- Fe2P-type barium iodide: HSE06@PBE calculated smallest direct gap 3.771 eV
- Se2Te2VZr, isolated sheet, biaxial in-plane strain ε = +2.4%: PW91 (remark: doubtful) workfunction 4.97 eV
- Ti2HfCN2 [P3m1]: LDA average volume per atom 10.1 Å^3/atom
- hexagonal GePb [P6_3mc, No. 186]: r2SCAN calculated band gap 0.00 eV
- orthorhombic AlAsMg10 [Amm2, No. 38], -1.2% strain applied along the [010] axis: MS2 D(E) averaged from about 0.4 eV below to about 0.4 eV above EF 0.373 states/eV per atom
- Li2NaSb [Fm-3m], on the lattice of Li2NaBi: LDA (remark: without LO-TO splitting) highest optical phonon frequency at Γ 284 cm-1
- trigonal CeCu2LaSn2 [P-3m1, No. 164], +1.5% (11-20) biaxial strain: PBE net spin moment 0.15 Bohr magnetons per atom
- monoclinic Co3GeSi2SnV3 [Pm, No. 6]: PET-OMat-S (machine-learned potential) G_VRH 58.37 GPa, polycrystalline Young's modulus (Hill) 153.5 GPa, ν_VRH 0.315, speed of sound (longitudinal, polycrystalline) 5.683 km/s, transverse acoustic velocity vT in polycrystalline form 2.956 km/s, ΘD (elastic) 405.3 K